Si0.5Ge0.5(100)-(2×1), with one H on each dimer atom, etch step Cl2(g) → Cl (on a further Ge) + Cl (on a further Si), with the surface's Ge-Si parted (the first reaction of Cl2 near the Ge-Si dimer bond of (*Si)2(*SiH)GeH), at a site where one Ge atom starts bonded to H at 1.54, Si at 2.40, Si at 2.41, Si at 2.44 Å, 1.22 nm² cell
functional: transition-state theory on rev-vdW-DF2//r²SCAN+rVV10
remark: r2SCAN+rVV10 missed its lab check on barriers; another bond may react more easily; one random arrangement of the alloy
log10(rate/s⁻¹) per free site, from the gas at 1 Torr and 25 °C: 2.6
log10(rate/s⁻¹) per free site, from the gas at 1 Torr and 250 °C: 2.5
log10(rate/s⁻¹) per free site, from the gas at 1 Torr and 600 °C: 2.6
log10 of the rate coefficient in s⁻¹ for crossing the activation barrier from the adsorbed state, 25 °C: 8.5
log10 of the rate coefficient in s⁻¹ for crossing the activation barrier from the adsorbed state, 250 °C: 10.0
log10 of the rate coefficient in s⁻¹ for crossing the activation barrier from the adsorbed state, 600 °C: 10.8